Computed values

Within r2SCAN+rVV10, two-layer TiTaS4 is found to have a normal stiffness per unit area of 72.4 GPa/nm, a shear stiffness of 23.4 GPa/nm and a vertical gap between the layers' outermost atomic centres of 2.917 Å.

ZrOs on an AlGaN2(0001) substrate was studied in DFT (r2SCAN), where its interfacial energy per unit area (γ_int) equals 1.12 J m⁻².

Within HSE06 with r2SCAN's spin-orbit shift, a TiNBr/SnSe2 heterobilayer is found to have a computed Eg(SnSe2) of 1.452 eV and a computed Eg(TiNBr) of 1.597 eV.

Within r2SCAN with HSE06 band edges, LaGa2 on a GaAs(110) substrate (remark: this method failed its lab check) is found to have a Schottky barrier Φn of 0.49 eV and a Schottky barrier Φp of 0.74 eV.

amorphous SiO2/largely crystalline HfO2 with a mixed oxide layer of 50% Al and 50% Po was studied in r2SCAN with HSE06's opening (remark: a learned potential made the glass), where its computed bandgap (slab calculation) equals 3.833 eV.

Within r2SCAN+rVV10 with HSE06 band edges, Pmn21 Ag3PS4(010) on R-3m CaCN2(11-20) is found to have a hole barrier from Ag3PS4 into CaCN2 of 0.91 eV and an electron barrier from CaCN2 into Ag3PS4 of -1.65 eV.

a C(0001) (P6_3/mmc)/Mg4Ta2O9(0001) (P-3c1) stack was studied in r2SCAN+rVV10, where its shortest interfacial contact distance equals 2.72 Å and its interface dipole potential equals -0.42 eV.

Within r2SCAN+rVV10, a GeO2(10-10) (P3_121)/Ta(110) (Im-3m) stack (remark: this method missed its lab check) is found to have an out-of-plane optical permittivity ε∞,⊥ of the film of 3.04.

the CaZrO3/CaHfO3 heterojunction, strained to KTaO3 (001) was studied in a dielectric-dependent hybrid with spin–orbit coupling, where its hole barrier from CaZrO3 into CaHfO3 equals -0.053 eV, its computed Eg(CaZrO3) equals 6.178 eV and its computed Eg(CaHfO3) equals 6.695 eV.

Within r2SCAN+rVV10 with HSE06 band edges, a film of Ag2BaSnS4(001) (I222) on La2SiO5(100) (P2_1/c) is found to have a hole barrier from Ag2BaSnS4 into La2SiO5 of 2.08 eV and an electron barrier from La2SiO5 into Ag2BaSnS4 of -2.85 eV.

Within DFT (r2SCAN), C-for-As substitution at the TiN/In0.5Ga0.5As interface, TiN(001) ∥ In0.5Ga0.5As(001) (impurity sheet density 0.72×10¹⁴ cm⁻²) (remark: the reference site may not be converged; an idealized interface; this method failed its lab check on Si and Ge) is found to have an interfacial segregation energy relative to bulk In0.5Ga0.5As of -0.62 eV.

the interface between amorphous Si0.5Ti0.5O1.22N0.52 and 4H-SiC was studied in DFT (r2SCAN) (remark: a learned potential made the glass), where its mass density of the insulator equals 2.801 g/cc and its ε_inf (insulator) equals 3.777.

Pmmn TaNi3(100) on C2/m HgCdO2(11-1) was studied in r2SCAN+rVV10 with HSE06 band edges (remark: this method failed a lab check: a barrier's change between two metals on one substrate), where its Schottky barrier Φn equals -0.11 eV and its Schottky barrier Φp equals 1.96 eV.

a LaAlO3(110) (Pm-3m)/La2Zr2O7(110) (Fd-3m) stack was studied in r2SCAN+rVV10, where its work of separation (WoS) equals 1.37 J m⁻², its shortest interfacial contact distance equals 1.85 Å and its interface dipole potential equals 0.65 eV.

the interface between amorphous Hf0.5Sc0.5O1.5N0.17 and 4H-SiC was studied in dielectric-dependent PBE0 (remark: a learned potential made the glass), where its computed electronic band gap of the insulating layer equals 5.056 eV.

Within r2SCAN+rVV10, a CoGe(110) (C2/m)/InSiTe3(0001) (P-31m) stack is found to have a shortest interfacial contact distance of 2.19 Å and an interface dipole potential of 0.29 eV.

Within DFT (r2SCAN), LaRh2 on a SiGe(100) substrate is found to have an interfacial energy per unit area (γ_int) of -0.75 J m⁻².

Within DFT (r2SCAN), amorphous HfO2 covered by largely disordered AlZn, with 2 interfacial O atoms per nm² (remark: a learned potential made the glass) is found to have a workfunction of the detached gate metal of 4.689 eV and an unrelaxed work of separation of 2.601 J m⁻².

Within DFT (r2SCAN), Te in place of Si at the interface of NiSi(001) on Si(001) (1.12×10¹⁴ per cm²) (remark: a nearly equal site gives another shift; the contact is strongly strained; an idealized interface; this method failed its lab check) is found to have an E(Si site, bulk NiSi) − E(main interface site) of 2.26 eV.

TiSi2 on a ZnO(0001) substrate was studied in r2SCAN with HSE06 band edges (remark: this method failed its lab check), where its Schottky barrier Φn equals -0.72 eV and its Schottky barrier Φp equals 3.22 eV.

Within r2SCAN+rVV10, the Ta-terminated ε-Fe2N-structured Ta2N(10−11)/Cu(001) interface is found to have an interfacial cleavage energy of 4.11 J m⁻², an effective work of adhesion min(W_sep, 2γ_metal) of 4.04 J m⁻², a Young contact angle θY of 0 ° and an equilibrium interface separation deq of 1.12 Å.

Within r2SCAN with hybrid band edges, the interface between amorphous Zr0.7Tb0.3O1.13N0.48 and GaN (remark: a learned potential made the glass; this method failed a lab check: barrier for electrons; 4f levels left out) is found to have an electron barrier from GaN into Zr0.7Tb0.3O1.13N0.48 of 0.927 eV.

a HfO2(110) (Fm-3m) (distorted by relaxation)/NiAl(110) (Pm-3m) stack was studied in r2SCAN+rVV10 (remark: it rests on a soft mode; an idealized interface; this method failed its lab check), where its relaxed-ion A/C of the interface equals 1.2 m²/F and its relaxed-ion EOT penalty equals 0.4 Å.

a Ti3Al(10-10) (P6_3/mmc)/CuSbS2(001) (Pnma) stack was studied in r2SCAN+rVV10, where its shortest interfacial contact distance equals 2.29 Å and its interface dipole potential equals -1.42 eV.